Calculated properties

According to r²SCAN, the boron interstitial (Bᵢ) in Ca₅Pd₂₄Ag₃ (Cmm2, no. 35) has a ΔV_rel(B_i) of 8.0 Å3 and a net cell magnetic moment change ΔM for one added B atom of 0.00 μB.